Computed values

Bi₂S₃, substitutional antimony on the sulfur site (Sb_S) (3-fold site) in a sheet, 1/18 substitution by DFT-r2SCAN (remark: doubtful) -> VBM depth below vacuum 5.76 eV
GeSi₅ (P3m1, trigonal), (112̄0)-oriented surface, H-terminated 7.8 Å slab by HSE06@PBE -> VBM depth below vacuum 5.09 eV
C (Fd-3m), (111) surface, 6.2 Å film, hydrogen-capped by AM05 -> VBM depth below vacuum 3.70 eV
GeSc2S4 (I-4m2), (100) surface, 5.2 Å film by DFT-PBEsol -> VBM depth below vacuum 5.02 eV